Simulation summary

Within r2SCAN+rVV10, C7H7IO3 in P21/c is found to have an average Bader volume of C of 7.2 Å^3, an average Bader volume of H of 6.2 Å^3, an average Bader volume of O of 15.6 Å^3 and an average Bader volume of I of 43.3 Å^3. Within DFT-r2SCAN, SnRhLa₃ in Amm2 is found to have an electron occupation of the 5d subshell per lanthanum atom of 2.1, an E_F-referenced center of mass of the occupied La 5d partial DOS of -1.83 eV, an electron occupation of the 4f subshell per lanthanum atom of 0.2, an E_F-referenced center of mass of the occupied La 4f partial DOS of -1.69 eV, an electron occupation of the 4d subshell per rhodium atom of 8.2 and an E_F-referenced center of mass of the occupied Rh 4d partial DOS of -2.90 eV. C₇H₁₃BCl₃NTi in P2₁ was studied in r2SCAN+rVV10 shifted to the HSE06 gap, where its E_onset (direct absorption, α = 1/μm) equals 3.01 eV, its calculated excess of the optical onset over the energy gap equals 0.02 eV, its E_onset (direct absorption, α = 10/μm) equals 4.18 eV, its α_dir(589 nm) equals 0.00 per μm and its ideal solar cell efficiency for a 0.5 μm thick absorber with direct absorption only equals 3.6 %. Within r2SCAN+U+rVV10, TiFr₃Cl₆ in C2/c is found to have a magnetic moment per atom of 0.10 μB/atom.